DFT results

We ran DFT-r2SCAN on rhombohedral Au4La3 [R-3] and found that its ΔEf is -0.91 eV/atom.
When monoclinic ClCu6HS2 [C2] is calculated with DFT-PBE (remark: doubtful), the hole effective mass mh* harmonically averaged over directions is 1.075 m0.
We ran DFT-PBE on monoclinic CdMg3O4 [P2/m] and found that its average Cd-site bond length (6 nearest neighbors) is 2.282 Å.
When cubic zinc oxide [F-43m] is calculated with PBEsol+D3, the ΔEf is -1.47 eV/atom. Experimentally, ZnO (zincite, P63mc) has a formation enthalpy of -1.8048 eV/atom (298 K).
We ran DFT (LDA) on orthorhombic Hf2O9Pb3Zr [Cmmm] (remark: doubtful) and found that its electron effective mass m* is 0.27 m0.
When orthorhombic Co3Ni2Ru [Pmmm] is calculated with DFT (LDA), the calculated band gap is 0.00 eV.
When tetragonal O6RuSr2Zr [I4/m] is calculated with rev-vdW-DF2 (remark: doubtful: it includes the strain energy of another functional's geometry), the ΔEf is -2.79 eV/atom.
We ran RPBE on orthorhombic PdSiW [Pnma] ((001) in-plane biaxial strain of +2%) and found that its DOS near EF (about ±0.4 eV) is 0.497 states/eV per atom.